First-principles data

Within SOGGA, the (10-10) facet of rhombohedral Sc4Rh2AuCu (R-3m) (4.0 Å film) (remark: doubtful: it includes the strain energy of another functional's geometry) is found to have a surface energy σ of 1.7 J/m^2.
Within MACE-MPA-0 (machine-learned potential), hexagonal VCu2 (P6/mmm) is found to have a bulk modulus K of 148 GPa.
Within PBEsol, La2PdNi3As4 (P-4m2) (remark: doubtful: the average over energy may be far from the value at the Fermi level itself, and can even change the other way) is found to have a near-Fermi-level density of states (DOS, window half-width ≈ 0.4 eV) of 0.471 states/eV per atom.
Within r2SCAN, orthorhombic Ag2SiSe3 (Cmc2_1) is found to have a formation energy per atom of -0.3 eV per atom.
Sr2CaAu (Pnma) was studied in r2SCAN, where its V/N equals 38 A^3/atom.
Within r²SCAN+D3(BJ)+SOC, a two-dimensional structure of monoclinic Sn2PtS6 (C2/m) (1 layer) is found to have a formation energy per atom of -0.5 eV per atom.
A neutral Se vacancy (next to 3 Bi) in BiGaSe3 (P-1) (30-atom cell, from the pure elements) was studied in HSE06 (remark: doubtful: it includes the strain energy of another functional's geometry), where its E_form equals 1.3 eV.
The (110) facet of monoclinic Co4PtNi8 (C2/m) (9.6 Å film) was studied in r2SCAN, where its surface energy σ equals 2.5 J/m^2.
In substituting for Fe in FeSi (Pm-3m) (1 in 16) was studied in LDA (remark: doubtful: it includes the strain energy of another functional's geometry), where its energy of substitution equals 6.6 eV.
Within r²SCAN+D3(BJ), neutral v_As (site 2 of 4) in trigonal Zr3TiAs4 (P3m1) (32-atom cell, from the pure elements) is found to have an E_form of 4.3 eV.
Rh substituting for Pd in LaPd2F8 (C2/m) (1 in 6) was studied in r²SCAN+rVV10 (remark: doubtful: the cells may be in different spin or electronic states, so their differences needn't come from the stated change), where its near-Fermi-level density of states (DOS, window half-width ≈ 0.4 eV) equals 0.097 states/eV per atom.
The (11-20) facet of hexagonal Sc2TeSe (P-6m2) (7.7 Å film) was studied in WC (remark: doubtful: it includes the strain energy of another functional's geometry), where its surface energy σ equals 0.9 J/m^2.